compound & functional & Φ$_{Bn}$ [eV] \\
\hline
film of Sn (100) on rock salt-structured MgO (110) & r2SCAN+rVV10 with HSE06 band edges & 2.92 \\